Task: estimate the harmonic transition-state theory on optB88-vdW//rev-vdW-DF2 result for the reaction Ru(CH2CHCHCH2)(CO)* → Ru(CH2CHCHCH2)* + CO* on Ru(0001) (remark: the same calculation in rev-vdW-DF2 missed its lab check on barriers).
Answer: log10 of the rate constant of the forward reaction in s⁻¹ at 200 °C 5.8, log10 of the rate constant of the forward reaction in s⁻¹ at 300 °C 7.1, log10 of the rate constant of the forward reaction in s⁻¹ at 400 °C 8.1 and log10 of the backward rate constant in site⁻¹ s⁻¹ at 300 °C and unit coverages 8.4